First-principles data

DFT (PBEsol) gives Sn5S2Se2Te (C2/m) (on the lattice of Ge5S2Se2Te) a DOS within ~0.2 eV of E_F of 0.151 states/eV per atom.

DFT (r2SCAN) predicts that Ti2CoNi (I4/mmm) (on the lattice of Ti2CoAl) has a DOS within ~0.2 eV of E_F of 1.467 states/eV per atom.

DFT (r2SCAN) gives Sn3Si6C (Imm2) (-0.5% biaxial strain in the (001) plane) (remark: doubtful: the k-mesh, or the interpolation on it, may be too coarse) a DOS within ~0.2 eV of E_F of 0.116 states/eV per atom.

SCAN predicts that AuIn2 (Fm-3m) has a DOS within ~0.2 eV of E_F of 0.289 states/eV per atom and a ⟨v_F⟩ of 12.66 10⁵ m/s.